low-density amorphous InGaZnO4 (4.75 g/cm³), Zn atom (neighbours O at 1.85, 1.85 and 2.09 Å; H at 1.68 Å; nearest metal Ga at 3.10 Å; 1.68 Å from the defect) at interstitial H (charge 0; as H on metal; nearest metals Zn at 1.7 Å, Ga at 2.0 Å, Zn at 3.3 Å, Zn at 3.7 Å and In at 3.7 Å) | LAK on r2SCAN geometries (remark: a learned potential made the glass; the structure isn't a minimum in HSE06; this form is never the stable one in HSE06) | s-channel spin population in the atom's projector augmented-wave sphere: -0.017 electrons | p component of the local spin magnetization in the PAW sphere: 0.004 electrons | local d spin magnetization in the PAW sphere: 0.108 electrons